- Ge6C (R3m): GFN1-xTB (tight binding) electronic density of states near the Fermi level (within about 0.4 eV) 0.151 states/eV per atom
- Zr2Ta2WC5 (Cm), hafnium-for-zirconium substitution (Hf_Zr) (site 2 of 2), 1 of 6 replaced: r²SCAN+SOC electronic density of states near the Fermi level (within about 0.4 eV) 0.281 states/eV per atom
- Cu2ZrTe3 (C2/m): DFT (PBEsol) electronic density of states near the Fermi level (within about 0.4 eV) 0.156 states/eV per atom
- YZrMo4 (F-43m), niobium-for-zirconium substitution (Nb_Zr), 1 of 4 replaced: rev-vdW-DF2 electronic density of states near the Fermi level (within about 0.4 eV) 0.831 states/eV per atom
- BaCaAu10 (Pmmm), neutral interstitial oxygen (O_i), periodic cell with 24 atoms: rMS-RPBEl electronic density of states near the Fermi level (within about 0.4 eV) 0.288 states/eV per atom
- HfPdGe (P63mc), In substituting for Ge, 1 in 12: r²SCAN+SOC electronic density of states near the Fermi level (within about 0.4 eV) 0.179 states/eV per atom
- VCr3 (P4/mmm), neutral chromium antisite on the vanadium site (Cr_V), periodic cell with 32 atoms: r2SCAN meta-GGA electronic density of states near the Fermi level (within about 0.4 eV) 0.564 states/eV per atom
- Sr6Zn5Al (P2/m), tin-for-aluminum substitution (Sn_Al), 1 of 4 replaced: r2SCAN meta-GGA electronic density of states near the Fermi level (within about 0.4 eV) 0.647 states/eV per atom
- YIrZn (P31m): r²SCAN+SOC electronic density of states near the Fermi level (within about 0.4 eV) 0.464 states/eV per atom
- VMoMn4 (F-43m), cobalt-for-manganese substitution (Co_Mn), 1 of 16 replaced: DFT (PBEsol) electronic density of states near the Fermi level (within about 0.4 eV) 1.382 states/eV per atom
- Y2Fe2In (P2/m): r²SCAN+rVV10 electronic density of states near the Fermi level (within about 0.4 eV) 0.807 states/eV per atom
- Pt2BiSe3 (R-3m), indium-for-bismuth substitution (In_Bi), 1 of 4 replaced: OFR2 electronic density of states near the Fermi level (within about 0.4 eV) 0.391 states/eV per atom